DFT results

According to r2SCAN on HSE06 geometries, antisite N on the B sublattice (N_B) in c-boron nitride (charge +1, spin 1/2, about C3v symmetry, nucleus: B with 4 N at 1.54 to 1.63 Å, 3.12 Å from the atom with the most spin, mean of 6 alike) has a quadrupole coupling eQVzz/h of ¹¹B of 0.99 MHz and a net spin on the atom (in its Voronoi cell) of 0.002 electrons.